formula & space group & system & method & remark & result \\
\hline
β-Ga$_{2}$O$_{3}$ & C2/m & Si atom occupying a Ga lattice site neighboring a Ti atom occupying a Ga lattice site, charge +1, spin 1/2, on the Ga site with 4 O at a mean 1.84 Å and the Ga site with 6 O at a mean 2.00 Å, about Cs symmetry, nucleus: Ga with 4 O at 1.82 to 1.86 Å, 3.3 Å from the atom with the most spin, mean of 2 alike & DFT-HSE06 & rough, as it's sensitive to the k-mesh; the isotropic part lacks core polarization & isotropic ⁶⁹Ga hyperfine coupling a 44.8 MHz; axial ⁶⁹Ga hyperfine coupling b (A∥ = a + 2b) 1.42 MHz \\
isolated Bi_ad on Cl:Si(100)-(2×1) (one Si–Cl bond per dimer atom) & - & - & HSE06//r2SCAN+rVV10 & the same calculation in r2SCAN+rVV10 missed its lab check on barriers; the adatom is metastable, as it's lower once it enters or rearranges the surface & hopping diffusion barrier in the easiest direction 0.002 eV; hopping diffusion barrier in the second easiest direction 0.003 eV \\
chromium-doped wurtzite GaN (25% of cation sites) & - & zero stress, one Ga$_{36}$Cr$_{12}$N$_{48}$ special quasirandom structure (SQS) & r2SCAN+rVV10 & an electronic state is unsure & density 5.789 g/cm³ \\
rutile TiO2 & P42/mnm & Tc on Ti's site, charge +2, spin 1/2, about C2 symmetry, nucleus: O with 3 Ti at 1.93 to 1.97 Å, 5.45 Å from the atom with the most spin, mean of 4 alike & DFT-HSE06 & - & principal ¹⁷O hyperfine value (smallest in size) -1.57 MHz; principal ¹⁷O hyperfine value (middle in size) -1.60 MHz; principal ¹⁷O hyperfine value (largest in size) -1.86 MHz; core-polarization part of the isotropic ¹⁷O hyperfine coupling -0.03 MHz \\
In-Zn-O in the amorphous phase (In:Zn at. ratio 1:3) & - & O atom (bonded to 3 In and 2 Zn; 3.06 Å from the defect) at an O vacancy holding one H (charge -1; as H on metal; the missing O was bonded to 1 In and 3 Zn; nearest metals Zn at 1.9 Å, Zn at 2.1 Å, Zn at 2.1 Å, In at 2.2 Å and Zn at 3.1 Å) & HSE06 on r2SCAN geometries & such values missed their lab check; a learned potential made the glass; it may ionize in a larger cell; metals trap two of the electrons, and in HSE06 such forms are almost never as stable as charge +1 & quadrupole coupling C_Q of ¹⁷O 1.84 MHz \\
O vacancy near the interface of amorphous Al$_{2}$O$_{3}$ on monolayer MoS$_{2}$ & - & site in the amorphous Al$_{2}$O$_{3}$ film, 2.8 Å off interface 2, CN = 3 (Al) & r2SCAN+rVV10 & one site in one model; one charge is only metastable; a nearby site is lower; a lower state of another sort isn't counted; includes a wider rearrangement of the stack; a lower structure may be missing; the same calculation in HSE06 missed its lab check & transition level above valence band of monolayer MoS2 (+2/+1) 1.90 eV \\
amorphous phase of WO$_{3}$ & - & reaction W-O + H2O → W-OH + H-O of one molecule with one W-O bond, for one representative 1.83 Å W–O bond, attacked W coordinated by 6 O, leaving O by 2 W, W–O–W angle 112° & transition-state theory on r2SCAN+rVV10 & not checked against measurements; a learned potential made the glass; other bonds change too; its cells are open ones, with large voids; the search is unsure in glasses with a metal; includes the molecule's move from another atom, where it may react more easily; the attacked bond doesn't fully break; no tunnelling or back reaction & log10 of the rate constant in s⁻¹ (once the molecule is beside the bond, 400 °C) 1.3; log10 of the rate constant in s⁻¹ (once the molecule is beside the bond, 900 °C) 6.5 \\
reaction Co(tmeda)Cl2* → Co(CH3N(CH3)CH2CHN(CH3)CH3)Cl2* + H* on Si-terminated CoSi2(111) precovered with 5.4 CH3 per nm² & - & 1.49 nm² cell, tmeda: tetramethylethylenediamine & harmonic transition-state theory on r2SCAN+rVV10//rev-vdW-DF2 & the same calculation in rev-vdW-DF2 missed its lab check on clean surfaces' barriers; the surface itself rearranges; any barrier to entering the layer is left out; only an estimate, as no saddle converged; may be too fast, as any rise to the separated fragments isn't counted & log10 of the reaction probability per collision from the gas (300 °C, if the layer doesn't block it) -4.0 \\
AlAs (110) surface, otherwise clean & - & reaction AsH2* → AsH* + H* (decomposition of an adsorbed fragment; the group's H moves to a surface As atom that is three or more bonds from its site) at two bonded surface atoms (Al-AsH2 and As-H), surface supercell of 1.36 nm² & HSE06-D3(BJ)//r2SCAN+rVV10 & not checked against measurements & reaction energy 0.94 eV \\
polar orthorhombic (Pca21) Hf0.5Zr0.5O2 with Sr on 3.12% of the cation sites and compensating vacancies on 1.56% of the O sites & - & clamped to the polar phase's (001) plane at +3% biaxial strain, in its own lowest orientation, one quasi-random Zr16Hf15SrO63 cell & r2SCAN+rVV10 & not checked against measurements & energy relative to the polar Pca21 film -26.1 meV per formula unit \\
In-Ga-Zn oxide (amorphous, 1:4:1 metal atomic ratio) & - & O atom (bonded to 1 In and 2 Ga; 3.10 Å from the defect) at an O vacancy (charge +2; the missing O was bonded to 2 Ga and 1 Zn; nearest metals Zn at 2.0 Å, Ga at 2.3 Å, Ga at 2.6 Å, In at 3.0 Å and Ga at 3.7 Å) & DFT-r2SCAN & such values missed their lab check; a learned potential made the glass; includes a lasting rearrangement of the glass & quadrupole coupling C_Q of ¹⁷O 6.32 MHz; field-gradient asymmetry η 0.45 \\
F on N's site with added H near the interface of Al2O3 on GaN(0001) & - & depth 0.4 Å in the GaN, Ga-polar (0001) face against Al$_{2}$O$_{3}$, interface 1 & DFT-HSE06 & one site in one model; one charge is only metastable; includes a wider rearrangement of the stack; this method missed its lab check & transition level above valence band of GaN (+1/0) 3.53 eV \\